Calculated properties

HSE06//r²SCAN+rVV10 gives a single Mo adatom on monolayer h-BN under 1.5% of biaxial tension (remark: the same calculation in r2SCAN+rVV10 missed its lab check on barriers; a barrier under about 0.01 eV isn't resolved) a hopping diffusion barrier E_hop along the lowest-barrier direction of 0.004 eV.
rev-vdW-DF2//r²SCAN+rVV10 predicts that the reaction O-Co(iPr-amd)* + H2 → O-CoH* + HiPr-amd (co-reactant's ligand exchange; following O-H* + Co(iPr-amd)2 → O-Co(iPr-amd)* + HiPr-amd; the grafted Co is bonded to one O and one OH of the surface; iPr-amd = N,N'-diisopropylacetamidinato) on α-cristobalite SiO2(101) surface with a single-silanol density of 4.9 nm⁻² (1.63 nm² cell) (remark: r2SCAN+rVV10 missed its lab check on barriers; the reference surface isn't in its lowest form; the reference surface relaxed to a lower form) has an activation energy from the adsorbed state of 0.50 eV, an ETS − E(separated reactants) of 0.44 eV, a reverse barrier height with respect to the products in their adsorbed state of 0.57 eV and an overall activation energy, largest rise from any state to a later one, with desorption included of 1.70 eV.
LAK on r²SCAN geometries predicts that a Ga atom (bonded to 4 O at 1.80 to 1.88 Å) (the higher in coupling of 2 such) in amorphous oxide of Ga and Zn in the atomic ratio 1:2 (defect-free, quenched sample 3) (remark: such values missed their lab check; a learned potential made the glass) has a NQCC C_Q for Ga-71 of -9.6 MHz.
DFT-PBEsol gives a foreign Mg atom on the (100) crystal face of Cu in Fm-3m (unreconstructed, with the step along [011], on the vicinal (9 -1 1) surface with terraces 11.4 Å wide, one Mg per 7.6 Å of step) (remark: the same calculation in r2SCAN+rVV10 missed its lab check; the binding is too near zero to tell its sign) a terrace-to-step segregation energy (lowest-energy site on each, positive for enrichment at steps) of -0.02 eV, a change in step formation energy per unit length when Mg moves from a terrace site to a step site of 3 meV/Å, a dilute-limit Boltzmann estimate of log10(best step site occupancy/best terrace site occupancy) at 25 °C of -0.3, a dilute-limit Boltzmann estimate of log10(best step site occupancy/best terrace site occupancy) at 200 °C of -0.2 and a dilute-limit Boltzmann estimate of log10(best step site occupancy/best terrace site occupancy) at 400 °C of -0.1.
PBEsol on HSE06 geometries gives cadmium replacing aluminum in wurtzite AlN (charge 0, spin 1/2, about C3v symmetry, nucleus: Al with 4 N at 1.89 to 1.90 Å, 2.8 Å from the atom with the most spin) (remark: the isotropic part lacks core polarization) an isotropic component of the aluminum-27 hyperfine interaction of 4.03 MHz and a ²⁷Al dipolar hyperfine coupling b (A∥ = a_iso + 2b) of 0.35 MHz.
DFT-PBEsol predicts that the band of the antisymmetric B-H stretch of BH2 bonded to B (one mode per cell) at the reacting site after the step Si-H* + B2H6 → Si-B2H5* + H2 on H-terminated Si(100)-(2×1) (one H per dimer atom) (1.2 nm² cell) (remark: not checked against measurements; the product may have lower forms) has an infrared intensity per cell for polarization perpendicular to the surface of 38 km/mol.
r²SCAN on r²SCAN+rVV10 geometries predicts that a surface O atom (bonded to H and 3 La; donating an H bond to O; 0.4 Å above the adsorbate-free surface's top heavy atom) beside reacted HCOOH (split into CHO2 (on La) and H (on O)) on unfunctionalized (0001) face of hexagonal La2O3 (coverage 0.83 per nm²) (remark: other products may be lower) has a ground-state Bader charge of O of -1.41 e.
rev-vdW-DF2 predicts that gaseous Er(C11H20N2)(C11H19N2)3 (C11H20N2 has SMILES CC(C)(C)c1cc(C(C)(C)C)[nH]n1, C11H19N2 has SMILES CC(C)(C)c1cc(C(C)(C)C)[n-]n1) (from the crystal with space group P21/c, 4 formula units per primitive cell) has a total dipole moment of 4.84 D and an average Er–N bond length of 2.311 Å.
a mean-field microkinetic model on optB88-vdW//rev-vdW-DF2 (worse than guessing on published processes) predicts that thermal ALD of Ni on Ni(111) from NiCp(NO), then HI, then H2 (doses: 10 Pa for 2 s then 100 Pa for 10 s then 100 Pa for 10 s, with 5 s purges) (remark: this model missed its lab check; the model has no sink for the precursor's carbon, so any that stays limits growth; self-limited growth, with solid C favoured) has a net per-cycle Ni growth at 200 °C of 0.18 atoms/nm².
G0W0@ωB97X-D3(BJ)//ωB97X-D3(BJ) predicts that gaseous Zr(MeCp)Me (name: methyl(methylcyclopentadienyl)zirconium) (remark: not checked against measurements) has an IE of occupied level 13, numbered from the top with degenerate levels merged of 16.8 eV, an IE of occupied level 14, numbered from the top with degenerate levels merged of 17.8 eV, an IE of occupied level 15, numbered from the top with degenerate levels merged of 18.2 eV, an IE of occupied level 16, numbered from the top with degenerate levels merged of 20.5 eV, an IE of occupied level 17, numbered from the top with degenerate levels merged of 21.5 eV and an IE of occupied level 18, numbered from the top with degenerate levels merged of 22.5 eV.
optB88-vdW//rev-vdW-DF2 predicts that Rh(100) slab with a CH adsorbate layer (1.16 nm² cell) has a mean energy of formation per adsorbate from CH4(g) and H2(g) at 10.3 per nm² of 0.81 eV, a mean energy of formation per adsorbate from CH4(g) and H2(g) at 12.0 per nm² of 1.01 eV and a mean energy of formation per adsorbate from CH4(g) and H2(g) at 13.8 per nm² of 1.20 eV.
r²SCAN+rVV10//rev-vdW-DF2 gives SiI3(ads) → SiI2(ads) + I(ads) on Si-terminated Mo5Si3(110) (remark: the same calculation in rev-vdW-DF2 missed its lab check; the barrier may be too low, as DFT didn't follow the whole path; the saddle is mainly another motion than the bond's breaking) a barrier height from the adsorbed reactant to the transition state of 0.08 eV.
ωB97X-D3(BJ) gives the transition state of the gas-phase ligand exchange NbCp(CO)4 + Al(CH3)3 → Nb(CH3)(CO)4 + Al(CH3)2Cp (singlet path) a length of the breaking Nb–C bond of 3.39 Å, a Nb-C Mayer bond order (breaking bond) of 0.07, a length of the breaking Al–C bond of 2.16 Å, an Al-C Mayer bond order (breaking bond) of 0.59, a d(Nb–C) of the forming bond of 2.40 Å and a Mayer bond order between the bond-forming Nb and C atoms of 0.53.
TASK on r²SCAN geometries gives ZnS in the cubic F-43m structure with 1.56% of the S atoms replaced by Cl (4.0×10²⁰ cm⁻³) (periodic array of neutral dopants, at the undoped r2SCAN lattice, no spin-orbit coupling) (remark: the same calculation in HSE06 missed its lab check) a Fermi energy measured from the top of the valence band of 4.392 eV, a shift of the absorption edge to higher energy of 0.635 eV, an electron conductivity effective mass of 0.408 m_e and a ħω_p of 1.16 eV.
TASK gives oxygen vacancy (V_O) close to the interface between amorphous HfO2 and amorphous Al2O3 (1.9 Å into the amorphous HfO2 from interface 1, at a site bonded to 3 Hf) (remark: one site in one model; the defect moves or rebonds away from this site; a lower structure may be missing; the same calculation in HSE06 missed its lab check) an Et − Ev (+2/-2), a-HfO2 of 4.25 eV.
harmonic transition-state theory on rev-vdW-DF2 gives iodine transfer to the surface (AlI3* → AlI2* + I*) on Al-terminated Al3Ta(110) with an initial Al adatom density of 17.2 nm⁻² (1.4 nm² cell) (remark: this method missed its lab check on clean surfaces' barriers; may be too fast, as any rise to the separated fragments isn't counted) a log10(kf/s⁻¹) at 200 °C of 12.2, a log10(kf/s⁻¹) at 300 °C of 12.2, a log10(kf/s⁻¹) at 400 °C of 12.2 and a log10 of the fraction of gas-phase collisions with the surface that lead to reaction at 300 °C of 0.0.